gallium arsenide (GaAs), Ni$_\text{i}$, in its lowest form at each charge by DFT-HSE06 → (+1/0) defect level above the top of the valence band 0.66 eV, shift per unit pressure of the (+1/0) defect level measured from the valence band edge, E$_T$ − E$_V$ -4 meV/GPa, pressure coefficient of E$_C$ − ε(+1/0) 121 meV/GPa
galena (PbS) in Fm$\bar{3}$m, B$_\text{i}$ by HSE06 + a hydrogenic model with r2SCAN's band mass (remark: a lower state may be missing; spin-orbit coupling matters here, and is left out; this method missed its lab check) → (+1/0) defect level above the top of the valence band 0.80 eV, (+1/0) defect level below the bottom of the conduction band 0.00 eV
alpha-Al$_2$O$_3$, Ta$_\text{i}$, net spin 2 μB at charge -1 and 1 μB at charge -2, in a metastable form at charge -2 by DD-r2SCAN (remark: one charge is never the lowest (negative U); the spin is unsure) → (-1/-2) defect level above the top of the valence band 8.29 eV, (-1/-2) defect level below the bottom of the conduction band 1.86 eV
indium phosphide (InP), Pd$_\text{In}$, in its lowest form at each charge by DFT-HSE06 (remark: the spin is unsure) → (0/-1) defect level above the top of the valence band 0.71 eV, shift per unit pressure of the (0/-1) defect level measured from the valence band edge, E$_T$ − E$_V$ -3 meV/GPa, pressure coefficient of E$_C$ − ε(0/-1) 92 meV/GPa
ordinary-density a-SiO$_2$ from a bond-switching model, with one extra Rh atom, mean over cells' lowest sites by HSE06 on r2SCAN geometries (remark: not checked against measurements; the glass is a bond-switching model) → (+2/+1) defect level above the top of the valence band 1.57 eV, (+1/0) defect level above the top of the valence band 4.26 eV, (0/-1) defect level above the top of the valence band 5.74 eV
rutile SnO$_2$, Al$_\text{Sn}$, net spin 1 μB at charge 0 and 0 μB at charge -1 by HISS (remark: this method missed its lab check) → (0/-1) defect level above the top of the valence band 1.42 eV, (0/-1) defect level below the bottom of the conduction band 2.63 eV
polar orthorhombic ZrO$_2$, Fe$_\text{i}$ by DFT-HSE06 (remark: a lower state may be missing; less sure for a partly filled d or f shell; the host's gap may be too narrow; this method missed its lab check) → (-1/-2) defect level above the top of the valence band 5.12 eV, (-1/-2) defect level below the bottom of the conduction band 0.41 eV
In3AlAs4 in P-43m, Bi on In's site, an ordered alloy by DD-RSH-CAM (remark: spin-orbit coupling matters here, and is left out) → (+2/+1) defect level above the top of the valence band 0.36 eV, (+2/+1) defect level below the bottom of the conduction band 0.80 eV, (+1/0) defect level above the top of the valence band 0.79 eV, (+1/0) defect level below the bottom of the conduction band 0.36 eV